Within PET-MAD-S 1.6 (machine-learned potential), Sr3IrN3 in P6_3/m, No. 176 is found to have a formation energy of -0.68 eV atom⁻¹.
Within PET-OMAD-S (machine-learned potential), ZrTaW2C4 in P21/m is found to have a lowest optical phonon frequency at Γ (imaginary shown as negative) of 85.30 cm^-1.
Within HSE, the (10-10) surface of CoPdSb2 in P-3m1 (17.1 Å film) is found to have a theoretical bandgap of 0.00 eV.
SrPd2InSi in P4/nmm, No. 129 was studied in MS-B86bl (remark: doubtful: it includes the strain energy of another functional's geometry), where its formation energy equals -0.70 eV atom⁻¹.